Compound  Space group  Theory  Volume [Å³/atom]
CaHfN2  No. 141  SCAN+rVV10  12.7
Ti4C3N  No. 65  TM  9.9
PtSi2  No. 225  SevenNet-l3i5 (machine-learned potential)  16.2
Ti4Pd3PtGe4  No. 215  rev-vdW-DF2  17.7